First-principles data

At the LDA level, a sheet of Mo2TeS3 in Cm (2 layers) (remark: doubtful) shows an IP of 4.18 eV. At the PBE+D3(BJ) level, a sheet of ZnTiO2Cl2 in Pmm2 (2 layers) (remark: doubtful) shows an IP of 6.98 eV. At the r2SCAN+D3(BJ) level, a neutral vacant Se site (site 1 of 4) in niobium tungsten selenide NbW3Se8 in Pmm2 (24-atom cell) shows a density of electronic states g(E) within roughly 0.4 eV on either side of the Fermi level of 0.172 states/eV per atom. At the GGA-PBEsol level, the (11-20) surface of Al2GaP2As in P3m1 (5.9 Å film) shows a computed smallest valence-to-conduction band gap at the same k-point of 0.445 eV. At the GGA-PBEsol level, LaBr2Cl in Pm (remark: doubtful) shows a CBM effective mass of 8.09 m_e. At the r2SCAN+D3(BJ) level, ordered In0.25Ga0.75Se in P21/m shows a harmonic average of the effective mass of holes over crystal directions of 0.295 m_e. At the GGA-PBEsol level, substitutional N in a sheet of C (12.5% N) (remark: doubtful) shows a work function of 3.37 eV. According to r2SCAN+SOC, Th4AsP3Te4 in I-42m has an E_form of -1.34 eV atom⁻¹.